* SnS (Cmc21), sheet, 1 layer: PET-OMat-S (machine-learned potential) (remark: doubtful: it includes the strain energy of another functional's geometry) ΔH_f -0.4 eV/atom
* Ba₂MgSO₆ (Fm3̄m), (110) slab, 5.5 Å film: r2SCAN surface formation energy 1.1 J/m2
* ThCd₂ (P6/mmm), (112̄0) slab, 10.0 Å film: PBEsol work function φ 3.9 eV
* Ti₆In₂N (P4/mmm), Sn_Ti (14-fold site), 4.17% Sn: r2SCAN D(E) averaged from about 0.4 eV below to about 0.4 eV above E_F 1.100 states/eV per atom
* Mg₂La₃Pt₂AuIn (Amm2), Laᵢ (q = 0), 36-atom cell: PBEsol D(E) averaged from about 0.4 eV below to about 0.4 eV above E_F 0.654 states/eV per atom
* Mg₂Co₃Ga (R3̄m): TM D(E) averaged from about 0.4 eV below to about 0.4 eV above E_F 0.598 states/eV per atom, spin polarisation near the Fermi level -37.30 %, largest local spin magnetic moment μ_spin 1.432 μ_B
* GeSi₂C₂Sn (P6₃mc), As_Sn, 1 in 8: LDA D(E) averaged from about 0.4 eV below to about 0.4 eV above E_F 0.161 states/eV per atom
* SrRh₂Zn₂ (I4/mmm), (100) slab, 8.5 Å film: r2SCAN surface formation energy 1.2 J/m2
* WIr₂Al (P4/mmm), (110) slab, 6.0 Å film: r²SCAN+SOC work function φ 4.9 eV
* MgY₂Cu₂ (P4/mbm), (100) slab, 7.6 Å film: r²SCAN+SOC surface formation energy 1.3 J/m2
* V₇W₂Mo₂ (C2/m), (100) slab, 10.8 Å film: r2SCAN nearest-neighbor distance averaged over all atoms 2.509 Å, geometric slab thickness excluding atomic radii 10.16 Å, minimum nearest-neighbour distance 2.321 Å
* Ba₂PtCu (R3m), (112̄0) slab, 4.4 Å film: PET-MAD-S 1.6 (machine-learned potential) surface formation energy 0.6 J/m2
* Cu₂ZnGeTe₄ (I4̄), vanadium incorporated on the Cu sublattice (site 2 of 2), 1 in 8: r2SCAN (remark: doubtful: the moment doesn't fit the electron count, so bands are partly filled on this k-mesh) total magnetization of the cell 2.61 μ_B, largest local spin magnetic moment μ_spin 2.320 μ_B
* SrCaNb2O6 (I-42m), (100) surface, 5.6 Å film: r2SCAN nearest-neighbor distance averaged over all atoms 2.029 Å, geometric slab thickness excluding atomic radii 4.718 Å, minimum nearest-neighbour distance 1.866 Å
* tetragonal tungstic oxide (P4/ncc), Ti_W, 1 in 8: HSE06 computed largest gap near E_F 1.224 eV, computed E_gap (HOMO-LUMO) 0.000 eV [experiment: undoped WO3 (γ, monoclinic I): band gap = 2.6 eV (298 K)]
* silver tetrathioarsenate (Pmn2₁), (100) slab, 15.5 Å film: LDA E_vac − E_CBM 5.0 eV